Computed values

Within r2SCAN+SOC, Ga<sub>5</sub>N<sub>3</sub>Sb<sub>2</sub> (space group R3m, No. 160) is found to have a theoretical bandgap energy of 0.00 eV. Sr<sub>4</sub>SnTe<sub>5</sub> (space group I4/mmm, No. 139) (+0.75% uniaxial strain along [001]) was studied in evGW0@PBEsol, where its theoretical bandgap energy equals 1.27 eV.